First-principles data

Within LAK on r2SCAN geometries, an O atom (bonded to 3 Ga; 2.85 Å from the defect) at an O vacancy (charge 0; the missing O was bonded to 1 In, 1 Ga and 2 Zn; nearest metals Ga at 1.7 Å, In at 1.8 Å, Zn at 2.5 Å, Zn at 2.6 Å and Ga at 3.4 Å) in non-crystalline InGaZnO4 formed by cooling at 270 kelvin per picosecond (remark: such values missed their lab check; a learned potential made the glass) is found to have a ¹⁷O quadrupole coupling constant (C_Q) of 4.42 MHz.
Within DFT-r2SCAN, an O atom (bonded to 3 In and 1 Ga at 1.92 to 2.41 Å) in amorphous mixed oxide of indium, gallium and zinc in the atomic proportions 5:1:3 (no defects, quench #3) (remark: such values missed their lab check; a learned potential made the glass) is found to have a ¹⁷O quadrupole coupling constant (C_Q) of -2.06 MHz and a quadrupole asymmetry parameter η of 0.36.
An O atom (neighbours In at 2.17 Å (which has 6 O), In at 2.20 Å (3 O), In at 2.23 Å (6 O), In at 2.34 Å (6 O); 3.5 Å from the defect) at an O vacancy (charge 0; the missing O was bonded to 3 In; nearest metals In at 1.7 Å, In at 1.8 Å, In at 2.8 Å, In at 3.3 Å and In at 3.7 Å) in amorphous indium zinc oxide with an atomic In:Zn ratio of 2:1 was studied in DFT-r2SCAN (remark: such values missed their lab check; a learned potential made the glass), where its ¹⁷O quadrupole coupling constant (C_Q) equals -2.61 MHz and its quadrupole asymmetry parameter η equals 0.78.
An O atom (bonded to 2 In and 1 Ga at 2.02 to 2.06 Å) in amorphous In-Ga-Zn oxide (In:Ga:Zn = 2:1:1) (defect-free, quenched sample 7) was studied in HSE06 on r2SCAN geometries (remark: such values missed their lab check; a learned potential made the glass), where its ¹⁷O quadrupole coupling constant (C_Q) equals 6.01 MHz.